gaseous TeCl4, name: tellurium tetrachloride
functional: G0W0@ωB97X-D3(BJ)//ωB97X-D3(BJ)
remark: not checked against measurements
binding energy of occupied level 8 counted down from the HOMO, degenerate levels counted once: 15.6 eV
binding energy of occupied level 9 counted down from the HOMO, degenerate levels counted once: 20.8 eV
binding energy of occupied level 10 counted down from the HOMO, degenerate levels counted once: 24.7 eV
binding energy of occupied level 11 counted down from the HOMO, degenerate levels counted once: 26.2 eV
binding energy of occupied level 12 counted down from the HOMO, degenerate levels counted once: 27.6 eV

gaseous GaCl2(NiPr2), name: dichloro(diisopropylamido)gallium
functional: G0W0@ωB97X-D3(BJ)//ωB97X-D3(BJ)
remark: not checked against measurements
binding energy of occupied level 8 counted down from the HOMO, degenerate levels counted once: 12.9 eV
binding energy of occupied level 9 counted down from the HOMO, degenerate levels counted once: 12.9 eV
binding energy of occupied level 10 counted down from the HOMO, degenerate levels counted once: 13.7 eV
binding energy of occupied level 11 counted down from the HOMO, degenerate levels counted once: 14.0 eV
binding energy of occupied level 12 counted down from the HOMO, degenerate levels counted once: 14.5 eV
binding energy of occupied level 13 counted down from the HOMO, degenerate levels counted once: 15.1 eV

gaseous GaMe(NMe2)2, name: bis(dimethylamido)(methyl)gallium
functional: G0W0@ωB97X-D3(BJ)//ωB97X-D3(BJ)
remark: not checked against measurements
binding energy of occupied level 8 counted down from the HOMO, degenerate levels counted once: 13.9 eV
binding energy of occupied level 9 counted down from the HOMO, degenerate levels counted once: 14.8 eV
binding energy of occupied level 10 counted down from the HOMO, degenerate levels counted once: 15.2 eV
binding energy of occupied level 11 counted down from the HOMO, degenerate levels counted once: 15.6 eV
binding energy of occupied level 12 counted down from the HOMO, degenerate levels counted once: 16.4 eV
binding energy of occupied level 13 counted down from the HOMO, degenerate levels counted once: 19.8 eV

gaseous In(acac), name: (acetylacetonato)indium
functional: G0W0@ωB97X-D3(BJ)//ωB97X-D3(BJ)
remark: not checked against measurements
binding energy of occupied level 8 counted down from the HOMO, degenerate levels counted once: 14.2 eV
binding energy of occupied level 9 counted down from the HOMO, degenerate levels counted once: 14.2 eV
binding energy of occupied level 10 counted down from the HOMO, degenerate levels counted once: 14.5 eV
binding energy of occupied level 11 counted down from the HOMO, degenerate levels counted once: 15.0 eV
binding energy of occupied level 12 counted down from the HOMO, degenerate levels counted once: 16.0 eV
binding energy of occupied level 13 counted down from the HOMO, degenerate levels counted once: 16.0 eV

gaseous SbHF2, name: difluorohydridoantimony
functional: G0W0@ωB97X-D3(BJ)//ωB97X-D3(BJ)
remark: not checked against measurements
binding energy of occupied level 8 counted down from the HOMO, degenerate levels counted once: 19.7 eV
binding energy of occupied level 9 counted down from the HOMO, degenerate levels counted once: 36.0 eV

gaseous H3PO3, name: phosphonic acid
functional: G0W0@ωB97X-D3(BJ)//ωB97X-D3(BJ)
remark: not checked against measurements
binding energy of occupied level 8 counted down from the HOMO, degenerate levels counted once: 22.2 eV
binding energy of occupied level 9 counted down from the HOMO, degenerate levels counted once: 30.4 eV
binding energy of occupied level 10 counted down from the HOMO, degenerate levels counted once: 33.0 eV
binding energy of occupied level 11 counted down from the HOMO, degenerate levels counted once: 34.1 eV

gaseous SbPhCl2, name: dichloro(phenyl)antimony
functional: G0W0@ωB97X-D3(BJ)//ωB97X-D3(BJ)
remark: not checked against measurements
binding energy of occupied level 8 counted down from the HOMO, degenerate levels counted once: 13.0 eV
binding energy of occupied level 9 counted down from the HOMO, degenerate levels counted once: 13.3 eV
binding energy of occupied level 10 counted down from the HOMO, degenerate levels counted once: 14.0 eV
binding energy of occupied level 11 counted down from the HOMO, degenerate levels counted once: 14.9 eV
binding energy of occupied level 12 counted down from the HOMO, degenerate levels counted once: 15.6 eV
binding energy of occupied level 13 counted down from the HOMO, degenerate levels counted once: 17.1 eV

gaseous SnCl3(StBu), name: (tert-butanethiolato)trichlorotin
functional: G0W0@ωB97X-D3(BJ)//ωB97X-D3(BJ)
remark: not checked against measurements
binding energy of occupied level 8 counted down from the HOMO, degenerate levels counted once: 13.7 eV
binding energy of occupied level 9 counted down from the HOMO, degenerate levels counted once: 14.5 eV
binding energy of occupied level 10 counted down from the HOMO, degenerate levels counted once: 15.8 eV
binding energy of occupied level 11 counted down from the HOMO, degenerate levels counted once: 16.0 eV
binding energy of occupied level 12 counted down from the HOMO, degenerate levels counted once: 16.9 eV
binding energy of occupied level 13 counted down from the HOMO, degenerate levels counted once: 18.6 eV

gaseous ZnMeCl, name: chloro(methyl)zinc
functional: G0W0@ωB97X-D3(BJ)//ωB97X-D3(BJ)
remark: not checked against measurements
binding energy of occupied level 8 counted down from the HOMO, degenerate levels counted once: 24.2 eV

gaseous GaHF2, name: difluorohydridogallium
functional: G0W0@ωB97X-D3(BJ)//ωB97X-D3(BJ)
remark: not checked against measurements
binding energy of occupied level 8 counted down from the HOMO, degenerate levels counted once: 36.0 eV

gaseous SnEt2Cl2, name: dichlorodiethyltin
functional: G0W0@ωB97X-D3(BJ)//ωB97X-D3(BJ)
remark: not checked against measurements
binding energy of occupied level 8 counted down from the HOMO, degenerate levels counted once: 13.2 eV
binding energy of occupied level 9 counted down from the HOMO, degenerate levels counted once: 13.6 eV
binding energy of occupied level 10 counted down from the HOMO, degenerate levels counted once: 14.3 eV
binding energy of occupied level 11 counted down from the HOMO, degenerate levels counted once: 15.2 eV
binding energy of occupied level 12 counted down from the HOMO, degenerate levels counted once: 15.8 eV
binding energy of occupied level 13 counted down from the HOMO, degenerate levels counted once: 16.4 eV

gaseous Sb(vinyl)Cl2, name: dichloro(vinyl)antimony
functional: G0W0@ωB97X-D3(BJ)//ωB97X-D3(BJ)
remark: not checked against measurements
binding energy of occupied level 8 counted down from the HOMO, degenerate levels counted once: 14.9 eV
binding energy of occupied level 9 counted down from the HOMO, degenerate levels counted once: 16.3 eV
binding energy of occupied level 10 counted down from the HOMO, degenerate levels counted once: 18.0 eV
binding energy of occupied level 11 counted down from the HOMO, degenerate levels counted once: 19.8 eV
binding energy of occupied level 12 counted down from the HOMO, degenerate levels counted once: 24.6 eV
binding energy of occupied level 13 counted down from the HOMO, degenerate levels counted once: 24.8 eV

gaseous GaCl2(SMe), name: dichloro(methanethiolato)gallium
functional: G0W0@ωB97X-D3(BJ)//ωB97X-D3(BJ)
remark: not checked against measurements
binding energy of occupied level 8 counted down from the HOMO, degenerate levels counted once: 15.4 eV
binding energy of occupied level 9 counted down from the HOMO, degenerate levels counted once: 16.0 eV
binding energy of occupied level 10 counted down from the HOMO, degenerate levels counted once: 20.9 eV
binding energy of occupied level 11 counted down from the HOMO, degenerate levels counted once: 24.6 eV
binding energy of occupied level 12 counted down from the HOMO, degenerate levels counted once: 24.7 eV
binding energy of occupied level 13 counted down from the HOMO, degenerate levels counted once: 25.3 eV

gaseous SnH3(OMe), name: trihydrido(methoxo)tin
functional: G0W0@ωB97X-D3(BJ)//ωB97X-D3(BJ)
remark: not checked against measurements
binding energy of occupied level 8 counted down from the HOMO, degenerate levels counted once: 30.1 eV